Simulation summary

r2SCAN predicts that a Ge–Si defect pair (Ge(Y)–Si(Y)) in cubic Y₂O₃ (space group #206) (lowest formation energy configuration for each q) (remark: not checked against measurements) has a lowest principal value of the defect elastic dipole, q = -2, Fermi energy at the valence-band maximum (expansion positive) of -2.8 eV, an elastic dipole P_mid (intermediate eigenvalue, positive for outward expansion of the crystal), charge -2, E_F = VBM of 0.7 eV and a largest principal value of the elastic dipole tensor in charge state -2 with the Fermi level at the VBM (positive for lattice expansion) of 13.9 eV.
r2SCAN gives a Ga–O defect pair (Ga(Si)–Oᵢ) in 4H-SiC (lowest formation energy configuration for each q) (remark: the pair may not be bound; not checked against measurements) a lowest principal value of the defect elastic dipole, q = -1, Fermi energy at the valence-band maximum (expansion positive) of 12.0 eV, an elastic dipole P_mid (intermediate eigenvalue, positive for outward expansion of the crystal), charge -1, E_F = VBM of 12.7 eV and a largest principal value of the elastic dipole tensor in charge state -1 with the Fermi level at the VBM (positive for lattice expansion) of 37.7 eV.
HSE06 predicts that Mg on Hf's site next to W on Hf's site in monoclinic HfO2 (space group P21/c) (in its lowest form at each charge) (remark: not checked against measurements) has a lowest principal value of the force dipole tensor at defect charge q = 0 (positive when it dilates the crystal) of -11.3 eV, a P_2 (q = 0), elastic dipole tensor eigenvalue with P_1 ≤ P_2 ≤ P_3 (positive for expansion) of -7.5 eV and an elastic dipole tensor, max. principal value (q = 0, > 0 for expansion) of -6.3 eV.
r2SCAN predicts that Li on Ga's site next to Sn on Ga's site in wurtzite GaN (space group P63mc) (in its lowest form at each charge) (remark: not checked against measurements) has a lowest principal value of the force dipole tensor at defect charge q = 0 (positive when it dilates the crystal) of 6.9 eV, a P_2 (q = 0), elastic dipole tensor eigenvalue with P_1 ≤ P_2 ≤ P_3 (positive for expansion) of 8.6 eV and an elastic dipole tensor, max. principal value (q = 0, > 0 for expansion) of 11.2 eV.
PBEsol predicts that interstitial Hf in anatase TiO2 (space group I41/amd) (in the lowest form on its migration path) (remark: not checked against measurements) has a lowest principal value of the defect elastic dipole, q = +4, Fermi energy at the valence-band maximum (expansion positive) of 25.2 eV, an elastic dipole P_mid (intermediate eigenvalue, positive for outward expansion of the crystal), charge +4, E_F = VBM of 35.1 eV and a largest principal value of the elastic dipole tensor in charge state +4 with the Fermi level at the VBM (positive for lattice expansion) of 36.7 eV.
r2SCAN predicts that a S–vacancy defect pair (S(O)–V(O)) in rutile GeO₂ (at the lowest point of the migration energy curve) (remark: a rival form or path lies close; not checked against measurements) has a lowest principal value of the defect elastic dipole, q = +2, Fermi energy at the valence-band maximum (expansion positive) of 17.8 eV, an elastic dipole P_mid (intermediate eigenvalue, positive for outward expansion of the crystal), charge +2, E_F = VBM of 22.7 eV and a largest principal value of the elastic dipole tensor in charge state +2 with the Fermi level at the VBM (positive for lattice expansion) of 30.5 eV.
r2SCAN gives Mg on Ga's site next to Te on P's site in zinc-blende GaP (space group F-43m) (in its lowest form at each charge) (remark: not checked against measurements) a lowest principal value of the force dipole tensor at defect charge q = 0 (positive when it dilates the crystal) of 10.1 eV, a P_2 (q = 0), elastic dipole tensor eigenvalue with P_1 ≤ P_2 ≤ P_3 (positive for expansion) of 12.8 eV and an elastic dipole tensor, max. principal value (q = 0, > 0 for expansion) of 12.8 eV.
r2SCAN predicts that the Zr interstitial (Zrᵢ) in hexagonal La₂O₃ (at the lowest point of the migration energy curve) (remark: a rival form or path lies close; the supercell may bias an open shell's anisotropy; not checked against measurements) has a lowest principal value of the defect elastic dipole, q = +2, Fermi energy at the valence-band maximum (expansion positive) of 8.9 eV, an elastic dipole P_mid (intermediate eigenvalue, positive for outward expansion of the crystal), charge +2, E_F = VBM of 8.9 eV and a largest principal value of the elastic dipole tensor in charge state +2 with the Fermi level at the VBM (positive for lattice expansion) of 10.6 eV.